We ran DFT (r2SCAN) on monoclinic In3Ga5Al2As2Sb8 (space group Pm, No. 6) and found that its mean interatomic distance between indium and its 4 nearest neighbouring atoms is 2.786 Å and its mean interatomic distance between gallium and its 4 nearest neighbouring atoms is 2.643 Å. When monoclinic Hg2AlIn7Sb8Te2 (space group Pm, No. 6) is calculated with DFT (r2SCAN), the mean interatomic distance between indium and its 4 nearest neighbouring atoms is 2.832 Å and the mean interatomic distance between aluminum and its 4 nearest neighbouring atoms is 2.723 Å. When Sc3InBi2O4 (space group Amm2) is calculated with DFT (r2SCAN), the mean interatomic distance between indium and its 4 nearest neighbouring atoms is 2.271 Å. When InGaSe2Te2 (space group P1) is calculated with hybrid DFT (HSE06), the mean interatomic distance between indium and its 4 nearest neighbouring atoms is 2.754 Å. We ran hybrid DFT (HSE06) on monoclinic InGa3P2As2 (space group Cm, No. 8) and found that its mean interatomic distance between indium and its 4 nearest neighbouring atoms is 2.549 Å and its mean interatomic distance between gallium and its 4 nearest neighbouring atoms is 2.429 Å.